First-principles data

compound  symmetry  case  method  remark  energy of substitution [eV]
trigonal carborundum (SiC)  P3m1, No. 156  S at the C position (site 2 of 5), 1 in 20  r2SCAN  doubtful: the cell, or its vacuum, may be too small for this result  2.7
monoclinic MgCd2Hg4Te7  Cm, No. 8  Se at the Te position (next to 3 Cd and 1 Hg), 1 in 21  AM05  doubtful: it includes the strain energy of another functional's geometry  -0.3